Calculated properties

Formula, Symmetry, System, Functional, Remark, 3D migration energy barrier E_m without zero-point correction [eV], ZPE-corrected 3D migration barrier (ZPE from r2SCAN) [eV]
RuO2, P42/mnm, P migration by the interstitial mechanism, RPBE on rescaled r2SCAN geometries, "not checked against measurements; run without spin, though r2SCAN would give the crystal moments; a lower path may have been missed", 1.77, 1.74